Simulation summary

PBE gives the ordered Zr0.5Ti0.5Si (010) surface (No. 11) (3.7-Å-thick slab) an E_vac − EF of 3.99 eV.

PBEsol gives V substituting for Mo in a sheet of MoSe2 (25% V) (remark: doubtful: the moment doesn't fit the electron count, so bands are partly filled on this k-mesh) a total spin moment ms of the cell of 0.520 μB and a highest spin magnetic moment among all atomic sites of 0.224 μB.

PBEsol predicts that the (100) surface of NiFe (C2) (8.1 Å film) has an E_vac − EF of 5.07 eV.

PBE+D3 gives the rock salt CsCl (001) surface (No. 225) (13.8-Å-thick slab) an ionization potential of 5.41 eV. Measurements on CsCl (Pm-3m) find an ionisation energy of 7.71 eV (photoelectric threshold).